Simulation summary

CuInTe2 (space group I-42d)
functional: SevenNet-0 (machine-learned potential)
heat of formation: -0.30 eV/atom
expt.: formation enthalpy = -107.1 kJ/mol

NZr (space group No. 189)
functional: revTPSS
remark: doubtful: it includes the strain energy of another functional's geometry
heat of formation: -1.52 eV/atom
expt.: NZr (fcc metal lattice, Fm-3m): formation enthalpy = -365.3 kJ/mol, or -1.893 eV/atom (298 K)

AgBaBiSr (space group No. 216)
functional: PET-OMAD-S (machine-learned potential)
heat of formation: -0.62 eV/atom

YHfGe (space group P4/nmm)
functional: PET-OMat-S (machine-learned potential)
heat of formation: -0.67 eV/atom

Ca3Sc4O9 (space group R-3)
functional: r²SCAN
heat of formation: -3.54 eV/atom

AlAs₄Ga₅N₂ (space group No. 156)
functional: HSE
remark: doubtful: it includes the strain energy of another functional's geometry
heat of formation: -0.24 eV/atom

Cl₃GeNa (space group No. 161)
functional: GAM
heat of formation: -1.27 eV/atom

Ga₄O₁₂SbSc₃ (space group No. 3)
functional: GGA-PBEsol
heat of formation: -2.41 eV/atom

Li₂PRbS₃Se (space group No. 8)
functional: PET-OMat-S (machine-learned potential)
heat of formation: -0.93 eV/atom

Br₃ClLi₂Zn (space group No. 8)
functional: PET-OMAD-S+D3(BJ) (machine-learned potential)
heat of formation: -1.48 eV/atom

Pb2CaSbBr2Cl (space group P4/mmm)
functional: PET-OMAD-S (machine-learned potential)
heat of formation: -0.99 eV/atom

AuAlTe2 (space group I-42d)
functional: HSE
heat of formation: -0.41 eV/atom